First-principles data

| compound | system | functional | remark | result |
|---|---|---|---|---|
| Si(100)-2×1 with the dangling bond of every dimer atom saturated by one H | etch step (*Si)2(*SiH)SiF + HF(g) + H2O(g) → (*Si)(*SiH)SiF2 + *SiH + H2O(g) (HF breaking the Si-Si back bond, with H2O as the proton's relay; doped with P; P in place of a subsurface Si, two bonds from the site), simulation cell of 1.18 nm² | HSE06-D3(BJ)//r²SCAN+rVV10 | a state is metallic, and so sensitive to the k-mesh; its electronic state is in doubt; its k-points omit Γ, so the gap may be too wide | calculated electronic gap of the starting thin slab model, counting surface states 0.00 eV |
| otherwise clean GaP(110) surface | reaction PH3(g) + Cl* → PH2* + HCl(g) (exchange with a surface group; the molecule's H atom bonds to the surface group's Cl atom, and the rest of the molecule stays on the surface) at a surface Ga atom, H on an adjacent P atom, 1.25 nm² surface cell | r²SCAN+rVV10 | its k-points omit Γ, so the gap may be too wide | calculated E_gap (thin slab, incl. surface states, before reaction) 1.91 eV; calculated electronic gap of the thin slab model with its surface states following the reaction and release of any volatile product 1.76 eV |
| Ge(100)-2×1 with the dangling bond of every dimer atom saturated by one Br | etch step (*Ge)2(*GeBr)GeBr + HF(g) → (*Ge)2(*GeBr)GeF + HBr(g) (HF replacing Br), simulation cell of 1.28 nm² | HSE06-D3(BJ)//r²SCAN+rVV10 | its k-points omit Γ, so the gap may be too wide | calculated electronic gap of the starting thin slab model, counting surface states 1.63 eV; highest occupied level of the slab relative to the vacuum level before reaction -6.29 eV; energy of the lowest unoccupied state of the initial slab, referenced to vacuum -4.66 eV; calculated E_g of the thin slab at the TS, surface states included 1.53 eV; calculated gap between the highest occupied and lowest unoccupied levels of the thin slab, surface states included, after the step and loss of any gaseous product 1.65 eV; vacuum-aligned highest occupied level of the product slab, free of gaseous products -6.40 eV |
| α-cristobalite SiO2(101) slab with 4.9 single Si–OH groups per square nanometer of surface | reaction O-InMe2* + N2O → O-InMe(OMe)* + N2 (oxidant's insertion; following O-H* + InMe3 → O-InMe2* + CH4; the grafted In is bonded to one O and one OH of the surface), in-plane supercell area of 1.63 nm² | HSE06-D3(BJ)//r²SCAN+rVV10 | - | calculated E_gap (thin slab, incl. surface states, before reaction) 5.89 eV; highest occupied level of the slab relative to the vacuum level before the reaction -7.14 eV; E_LUMO of the slab vs. vacuum (before the step) -1.25 eV; calculated thin-slab E_g at the TS including surface states 3.13 eV; calculated electronic gap of the thin slab model with its surface states following the reaction and release of any volatile product 5.98 eV; vacuum-aligned highest occupied eigenvalue of the slab in the final state without any gas-phase product -7.32 eV |